Calculated properties

At the DFT (PBE) level, Al₃NiRu (I4mm) (pressurized to 5 GPa) shows a D(E) averaged from about 0.2 eV below to about 0.2 eV above E_F of 0.316 states/eV per atom.

At the AM05 level, hcp Li (P6₃/mmc) shows a D(E) averaged from about 0.2 eV below to about 0.2 eV above E_F of 0.492 states/eV per atom and an average electron speed at the Fermi level of 7.638 10⁵ m/s.

According to DFT (PBE), FeMnPt₆ (P4/mmm) ((001)-plane biaxial strain: +1%) has a D(E) averaged from about 0.2 eV below to about 0.2 eV above E_F of 0.838 states/eV per atom, a degree of spin polarisation around E_F of 2.57 %, a largest local spin magnetic moment μ_spin of 3.834 μ_B, an energy difference ΔE with respect to the unstrained lattice of 2.490 meV/atom and an average in-plane stress (tensile positive) of 2.632 GPa.

At the DFT (PBEsol) level, HfPdSe₄ (P2/m) (remark: doubtful) shows a D(E) averaged from about 0.2 eV below to about 0.2 eV above E_F of 0.237 states/eV per atom.

At the DFT (LDA) level, a 2D slab of Cd₂S₃Sn₂Te shows a D(E) averaged from about 0.2 eV below to about 0.2 eV above E_F of 0.203 states/eV per atom.

According to DFT (PBEsol), CaLaSn6 (P4/mmm) (-2% biaxial strain in the (110) plane) has a D(E) averaged from about 0.2 eV below to about 0.2 eV above E_F of 0.455 states/eV per atom, an energy difference ΔE with respect to the unstrained lattice of 7.967 meV/atom and an average in-plane stress (tensile positive) of -2.437 GPa.

At the LAK level, BiO₃Ti (Pm3̄m) shows a D(E) averaged from about 0.2 eV below to about 0.2 eV above E_F of 0.513 states/eV per atom.

At the PW91 level, a 2D slab of Ru₃Se₄ shows a D(E) averaged from about 0.2 eV below to about 0.2 eV above E_F of 0.762 states/eV per atom.

According to DFT (PBE), Br₈PdPt (Imm2) has a D(E) averaged from about 0.2 eV below to about 0.2 eV above E_F of 0.884 states/eV per atom.

According to PBE+D3(BJ), ZrSeTe (R3m) (remark: doubtful) has a D(E) averaged from about 0.2 eV below to about 0.2 eV above E_F of 0.284 states/eV per atom.

According to DFT (r2SCAN), MoN₂Ta (Pnnm) has a D(E) averaged from about 0.2 eV below to about 0.2 eV above E_F of 0.440 states/eV per atom.

According to vdW-DF-cx, CoFeNiTi (Pmm2) has a D(E) averaged from about 0.2 eV below to about 0.2 eV above E_F of 0.925 states/eV per atom, an average electron speed at the Fermi level of 2.486 10⁵ m/s, a degree of spin polarisation around E_F of -54.83 % and a largest local spin magnetic moment μ_spin of 2.513 μ_B.

At the LAK level, Fe₅Mn₃Pt₂ (R3̄m) shows a D(E) averaged from about 0.2 eV below to about 0.2 eV above E_F of 0.608 states/eV per atom, a degree of spin polarisation around E_F of -64.97 % and a largest local spin magnetic moment μ_spin of 3.343 μ_B.

According to WC, AuI₆K₂Tl (P4/mmm) has a D(E) averaged from about 0.2 eV below to about 0.2 eV above E_F of 0.333 states/eV per atom.

At the AM05 level, CaPb₃ (Pm3̄m) (remark: doubtful) shows a D(E) averaged from about 0.2 eV below to about 0.2 eV above E_F of 0.484 states/eV per atom and an average electron speed at the Fermi level of 5.058 10⁵ m/s.

At the DFT (PBEsol) level, BiTe (R3̄m) ((0001)-plane biaxial strain: +1.5%) shows a D(E) averaged from about 0.2 eV below to about 0.2 eV above E_F of 0.609 states/eV per atom and an average in-plane stress (tensile positive) of 0.833 GPa.